Computed values

Crystal, Symmetry, Functional, Remark, Compression modulus [GPa]
Hf2TiC3, I4/mmm, GGA-PBEsol, -, 249
Gd3RbK2S6 (gadolinium rubidium potassium sulfide), C2/m, GGA-PBEsol, -, 45
CuGaSTe, I212121, PET-OMAD-S (machine-learned potential), -, 65
VCuSe2, P63mc, PET-OMat-S (machine-learned potential), -, 98
Li2PdH6 (lithium palladium hydride), Fm-3m, GGA-PBEsol, -, 33
Pt8SnGe (platinum tin germanide), C2/m, GGA-PBEsol, -, 209
AlNiF6 (aluminum nickel fluoride), R-3, PET-OMat-S (machine-learned potential), doubtful: the cell is unstable against strain in DFT, 50
HfNb4 intermetallic, R-3m, PET-OMAD-S (machine-learned potential), -, 132
Rb4HI2Cl, Cmmm, MACE-MPA-0 (machine-learned potential), -, 11
Lu2MnCo2 intermetallic, Immm, GGA-PBEsol, -, 110
MgCdZn2Te4 (magnesium cadmium zinc telluride), R3m, GGA-PBEsol, -, 43
MgYZn2Al, I-4m2, HSE, -, 68